Computed values

Formula	Case	Method	Remark	Result
CH3CH2CH3(a) → CH3CH2CH2(a) + H(a) on the Ir(211) facet	-	optB88-vdW//rev-vdW-DF2	the same calculation in rev-vdW-DF2 missed its lab check	energy barrier for the surface reaction from the adsorbed initial state 0.38 eV; transition-state energy referenced to the vapour-phase reactant -0.19 eV
amorphous SiO2 with a surface OH density of 4.1 nm⁻²	O atom (in a molecule with no bond to the surface; bonded to C and Si; accepting an H bond from O) of intact adsorbed SiMe3(OMe), adsorbed at a surface density of 0.69 × 10¹⁴ per cm²	PBEsol ΔSCF on r²SCAN+rVV10 geometries	its lab check passed, but had no case like this; one small patch, and a learned potential made the glass; the surface is metastable, as it has a lower form	E_B(O 1s) (adsorbate-free surface E_vac = 0, calibrated to one experimental line) 537.74 eV; O 1s binding energy shift relative to the substrate peak -0.42 eV
[1-100] symmetric tilt grain boundary with boundary plane (1 1 -2 11) in hcp Ru	-	LAK + Landauer transport	the same calculation in r2SCAN missed its lab check	area-specific resistance 0.707 fΩ m²; 1 − T̄ (T̄ = mean electron transmission probability) 55.1 %; ballistic Landauer conductance per unit area 0.7797 ×10¹⁵ S/m²
CaZrO3 perovskite	pseudomorphic (001) layer, equibiaxial strain +2%, crystal symmetry P21/m	r²SCAN+rVV10	not checked against measurements	computed VBM–CBM gap 4.53 eV